[GGA-PBEsol] spinel ZnGa2O4 (Fd-3m), V substituting for Zn, 1 in 4 (remark: doubtful: the moment doesn't fit the electron count, so bands are partly filled on this k-mesh): net spin moment of the cell = 2.396 μB, largest spin moment on one atom = 1.827 μB
[r²SCAN] AgBC₄N₄ (silver tetracyanoborate) (P4̄3m, cubic), fluorine incorporated on the carbon sublattice (FC), 1 in 12: net spin moment of the cell = 1 μB
[r²SCAN] Hf3SnO8 (P2), P substituting for O (site 1 of 4), 1 in 16: net spin moment of the cell = 1 μB, largest spin moment on one atom = 0.185 μB
[r²SCAN+D3(BJ)] MgLa₃AlS₇ (magnesium lanthanum aluminum sulfide) (P6₃, hexagonal), bromine incorporated on the sulfur sublattice (BrS) (site 3 of 3), 1 in 14 (remark: doubtful): net spin moment of the cell = 0.000 μB, largest spin moment on one atom = 0.000 μB
[DFT-LDA] Al₂Si₂O₇ (P2₁/c, monoclinic), neutral vacant aluminum site (VAl), 44-atom cell: net spin moment of the cell = 3 μB, largest spin moment on one atom = 0.738 μB
[GGA-PBEsol] TiAl3-type VPd₃, indium incorporated on the palladium sublattice (In_{Pd}) (site 2 of 2), 1 in 24 (remark: doubtful): net spin moment of the cell = 5.401 μB
[MGGAC] CrPS3Te, Zn substituting for Cr in a sheet, 1 in 6: net spin moment of the cell = 14 μB, largest spin moment on one atom = 3.007 μB
[PBEsol+D3(BJ)] BeZnTe2 (P-4m2), neutral Be vacancy, 32-atom cell (remark: doubtful: the moment doesn't fit the electron count, so bands are partly filled on this k-mesh): net spin moment of the cell = 0.862 μB, largest spin moment on one atom = 0.069 μB
[GGA-PBEsol] Fr₂HCl (R3̄m, rhombohedral), neutral vacant francium site (VFr), 28-atom cell: net spin moment of the cell = 1 μB, largest spin moment on one atom = 0.180 μB
[TASK] TmAl3B4O12 (R32), N substituting for O (site 1 of 3), 1 in 24: net spin moment of the cell = 5 μB, largest spin moment on one atom = 1.882 μB
[AM05] Mg₃Ga₂O₆ (magnesium gallium oxide) (R3m, rhombohedral), neutral vacant gallium site (VGa) (5-fold site), 33-atom cell: net spin moment of the cell = 3 μB, largest spin moment on one atom = 0.506 μB
[r²SCAN0] SnS₂ (stannic sulfide) (I4₁/amd, tetragonal), arsenic incorporated on the sulfur sublattice (AsS), 1 in 16 (remark: doubtful): net spin moment of the cell = 1 μB
[SCAN+rVV10] In₂Al₂AsSb₃ (Cm, monoclinic), neutral arsenic on the aluminum site (AsAl) (site 2 of 4), 48-atom cell (remark: doubtful): net spin moment of the cell = 0.206 μB, largest spin moment on one atom = 0.012 μB
[r²SCAN+D3(BJ)] Ag2Ga2Se3Te (C2), Sb substituting for Se (site 1 of 2), 1 in 12 (remark: doubtful): net spin moment of the cell = 0.198 μB, largest spin moment on one atom = 0.048 μB
[r²SCAN] Rb₄HCl₃ (Cmmm, orthorhombic), sulfur incorporated on the chlorine sublattice (SCl) (site 1 of 2), 1 in 12: net spin moment of the cell = 0.999 μB, largest spin moment on one atom = 0.485 μB
[HSE] ZnPVO₅ (C2/c, monoclinic), neutral phosphorus on the vanadium site (P_{V}), 32-atom cell: net spin moment of the cell = 6 μB, largest spin moment on one atom = 1.632 μB